Calculated properties

| crystal | symmetry | functional | result |
|---|---|---|---|
| CeZrGe2O8 | I-4m2, no. 119 | r2SCAN meta-GGA | ⟨q_Bader⟩(Ce) 2.51 e; ⟨q_Bader⟩(Zr) 2.77 e; ⟨q_Bader⟩(Ge) 2.47 e; ⟨q_Bader⟩(O) -1.28 e |
| Mg3RhIn3Ge2 | P-62m, no. 189 | r2SCAN meta-GGA | ⟨q_Bader⟩(Mg) 1.57 e; ⟨q_Bader⟩(Rh) -1.74 e; ⟨q_Bader⟩(In) 0.07 e; ⟨q_Bader⟩(Ge) -1.60 e |
| TiCu5Zn4 | P4/mmm, no. 123 | r2SCAN meta-GGA | ⟨q_Bader⟩(Ti) 1.21 e; ⟨q_Bader⟩(Cu) -0.37 e; ⟨q_Bader⟩(Zn) 0.16 e |
| NbPd2Pt3 | P21/m, no. 11 | r2SCAN meta-GGA | ⟨q_Bader⟩(Nb) 1.68 e; ⟨q_Bader⟩(Pd) -0.15 e; ⟨q_Bader⟩(Pt) -0.46 e |
| La4AuAsSe2 | P2/m | r²SCAN+rVV10 | ⟨q_Bader⟩(La) 1.59 e; ⟨q_Bader⟩(Au) -1.66 e; ⟨q_Bader⟩(As) -1.80 e; ⟨q_Bader⟩(Se) -1.45 e |
| KHgPd2F8 | P-1 | r2SCAN meta-GGA | ⟨q_Bader⟩(K) 0.91 e; ⟨q_Bader⟩(Hg) 1.38 e; ⟨q_Bader⟩(Pd) 1.39 e; ⟨q_Bader⟩(F) -0.63 e |
| NiPt2 | P21/c, no. 14 | r2SCAN meta-GGA | ⟨q_Bader⟩(Ni) 0.49 e; ⟨q_Bader⟩(Pt) -0.24 e |
| C24H30CdN4O10S2 | C2, no. 5 | r²SCAN+rVV10 | ⟨q_Bader⟩(N) -1.34 e; ⟨q_Bader⟩(H) 0.14 e; ⟨q_Bader⟩(Cd) 1.46 e; ⟨q_Bader⟩(C) 0.27 e; ⟨q_Bader⟩(O) -1.32 e; ⟨q_Bader⟩(S) 3.15 e |
| ordered Hf0.5Ti1.5Pd | P4mm, no. 99 | r2SCAN meta-GGA | ⟨q_Bader⟩(Hf) 0.46 e; ⟨q_Bader⟩(Ti) 0.88 e; ⟨q_Bader⟩(Pd) -1.48 e |
| Ca2CuIn3 | Cm, no. 8 | r2SCAN meta-GGA | ⟨q_Bader⟩(Ca) 1.36 e; ⟨q_Bader⟩(Cu) -0.69 e; ⟨q_Bader⟩(In) -0.68 e |
| VSe2 | R-3m, no. 166 | r²SCAN+rVV10 | ⟨q_Bader⟩(V) 1.40 e; ⟨q_Bader⟩(Se) -0.70 e |
| Tl2GeIBrCl2 | I4mm | r²SCAN+rVV10 | ⟨q_Bader⟩(Tl) 0.72 e; ⟨q_Bader⟩(Ge) 1.09 e; ⟨q_Bader⟩(I) -0.55 e; ⟨q_Bader⟩(Br) -0.63 e; ⟨q_Bader⟩(Cl) -0.67 e |
| AmOF | R-3m, no. 166 | r2SCAN meta-GGA | ⟨q_Bader⟩(Am) 2.15 e; ⟨q_Bader⟩(O) -1.33 e; ⟨q_Bader⟩(F) -0.82 e |
| Mg3Al7Si4O22 | Amm2, no. 38 | r2SCAN meta-GGA | ⟨q_Bader⟩(Mg) 1.77 e; ⟨q_Bader⟩(Al) 2.59 e; ⟨q_Bader⟩(Si) 3.33 e; ⟨q_Bader⟩(O) -1.67 e |
| Cs2Pt(CO3)2 | C2/m | r2SCAN meta-GGA | ⟨q_Bader⟩(Cs) 0.90 e; ⟨q_Bader⟩(Pt) 0.91 e; ⟨q_Bader⟩(C) 2.32 e; ⟨q_Bader⟩(O) -1.23 e |
| Pb2HgO2(SO4) | P-1, no. 2 | r²SCAN+rVV10 | ⟨q_Bader⟩(Pb) 1.44 e; ⟨q_Bader⟩(Hg) 1.01 e; ⟨q_Bader⟩(S) 4.05 e; ⟨q_Bader⟩(O) -1.32 e |
| Hf4CuInN2 | P-6m2 | r2SCAN meta-GGA | ⟨q_Bader⟩(Hf) 1.56 e; ⟨q_Bader⟩(Cu) -1.33 e; ⟨q_Bader⟩(In) -0.90 e; ⟨q_Bader⟩(N) -2.00 e |
| Ba4AuBi2As2 | C2/m, no. 12 | r²SCAN+rVV10 | ⟨q_Bader⟩(Ba) 1.29 e; ⟨q_Bader⟩(Au) -0.70 e; ⟨q_Bader⟩(Bi) -0.93 e; ⟨q_Bader⟩(As) -1.30 e |
| Ni2ZnP2 | C2/m, no. 12 | r2SCAN meta-GGA | ⟨q_Bader⟩(Ni) 0.04 e; ⟨q_Bader⟩(Zn) 0.60 e; ⟨q_Bader⟩(P) -0.34 e |
| Ti20Al3Si9 | Pm | r2SCAN meta-GGA | ⟨q_Bader⟩(Ti) 1.07 e; ⟨q_Bader⟩(Al) -1.28 e; ⟨q_Bader⟩(Si) -1.96 e |
| SrMg3I8 | R-3m, no. 166 | r²SCAN+rVV10 | ⟨q_Bader⟩(Sr) 1.51 e; ⟨q_Bader⟩(Mg) 1.68 e; ⟨q_Bader⟩(I) -0.82 e |
| CmIO5 | C2/c | r2SCAN meta-GGA | average Bader charge of Cm 2.27 e; ⟨q_Bader⟩(I) 3.66 e; ⟨q_Bader⟩(O) -1.19 e |
| Pr2MgPtO6 | P21/c, no. 14 | r2SCAN meta-GGA | ⟨q_Bader⟩(Pr) 2.22 e; ⟨q_Bader⟩(Mg) 1.76 e; ⟨q_Bader⟩(Pt) 1.54 e; ⟨q_Bader⟩(O) -1.29 e |
| NbTe4 | P4/ncc, no. 130 | r²SCAN+rVV10 | ⟨q_Bader⟩(Nb) 1.20 e; ⟨q_Bader⟩(Te) -0.30 e |
| ordered CuI0.5Cl1.5 | Pm, no. 6 | r²SCAN+U+rVV10 | ⟨q_Bader⟩(Cu) 0.86 e; ⟨q_Bader⟩(I) -0.13 e; ⟨q_Bader⟩(Cl) -0.53 e |
| Sc2Ti2O7 | C2/m | r2SCAN meta-GGA | ⟨q_Bader⟩(Sc) 2.14 e; ⟨q_Bader⟩(Ti) 2.30 e; ⟨q_Bader⟩(O) -1.27 e |
| Zr4CNS2 | P-3m1, no. 164 | r2SCAN meta-GGA | ⟨q_Bader⟩(Zr) 1.76 e; ⟨q_Bader⟩(C) -2.21 e; ⟨q_Bader⟩(N) -1.99 e; ⟨q_Bader⟩(S) -1.42 e |
| CaTiIrO6 | P-31c | r2SCAN meta-GGA | ⟨q_Bader⟩(Ca) 1.67 e; ⟨q_Bader⟩(Ti) 2.34 e; ⟨q_Bader⟩(Ir) 2.30 e; ⟨q_Bader⟩(O) -1.05 e |
| LaNi5Sn2 | Immm, no. 71 | r2SCAN meta-GGA | ⟨q_Bader⟩(La) 1.48 e; ⟨q_Bader⟩(Ni) -0.35 e; ⟨q_Bader⟩(Sn) 0.13 e |
| Ag3(AsF6)F6 | P-1, no. 2 | r2SCAN meta-GGA | ⟨q_Bader⟩(Ag) 1.41 e; ⟨q_Bader⟩(As) 3.26 e; ⟨q_Bader⟩(F) -0.63 e |
| Zr2CSb | P63/mmc, no. 194 | r2SCAN meta-GGA | ⟨q_Bader⟩(Zr) 1.65 e; ⟨q_Bader⟩(C) -2.21 e; ⟨q_Bader⟩(Sb) -1.09 e |
| RbLi6SbO6 | R-3m, no. 166 | r2SCAN meta-GGA | ⟨q_Bader⟩(Rb) 0.78 e; ⟨q_Bader⟩(Li) 0.88 e; ⟨q_Bader⟩(Sb) 2.98 e; ⟨q_Bader⟩(O) -1.51 e |